DFT results

According to r²SCAN, GeNi2Y2 [C2/c, #15] has a N_4d(EF) of Y in states/(eV·Y atom) of 0.65, a N_3d(EF) of Ni in states/(eV·Ni atom) of 0.41, a N_4s(EF) of Ge in states/(eV·Ge atom) of 0.030 and a N_4p(EF) of Ge in states/(eV·Ge atom) of 0.34.